{"compound": "intermetallic BaIrPdIn2", "space_group": "P4/nmm", "method": "vdW-DF2", "remark": "doubtful: it includes the strain energy of another functional's geometry", "enthalpy of formation [eV atom⁻¹]": -0.4}
{"compound": "SnAsSe3", "space_group": "R3m", "method": "r²SCAN+D3(BJ)", "a [Å]": 3.856, "unit cell dimension c [Å]": 28.34, "crystallographic density D_x [g/cm³]": 5.878, "average nearest-neighbor distance [Å]": 2.704, "mean interlayer spacing ⟨d⟩ [Å]": 9.447}
{"compound": "titanium vanadium germanide TiVGe", "space_group": "Pnma", "system": "(0 0 1) face, 16.0-Å-thick slab", "method": "OFR2", "E_vac − E_F [eV]": 4.2}
{"compound": "thortveitite (Sc2Si2O7)", "system": "scandium-site palladium, 10% Pd-doped", "method": "DFT (PBEsol)", "net spin magnetic moment per cell [μ_B]": 1, "highest spin magnetic moment among all atomic sites [μ_B]": 0.572}
{"compound": "intermetallic W2Ru3Ir3", "space_group": "P-6m2", "system": "tungsten-site tantalum (site 1 of 2), sublattice concentration 1/6", "method": "hybrid DFT (HSE06)", "substitution energy [eV]": -1.0}
{"compound": "CsRbH2Cl4", "space_group": "I422", "method": "DFT (LDA)", "m_e* [m_e]": 0.42}
{"compound": "zirconium selenide ZrSe2", "space_group": "P63mc", "system": "nanosheet, 1-layer-thick film", "method": "HSE06+D3", "average nearest-neighbor distance [Å]": 2.687, "distance between the outermost atomic planes [Å]": 3.131, "a [Å]": 3.782}
{"compound": "ZnGePAs", "space_group": "Cc", "method": "r²SCAN+D3(BJ)", "calculated band gap E_g [eV]": 1.2}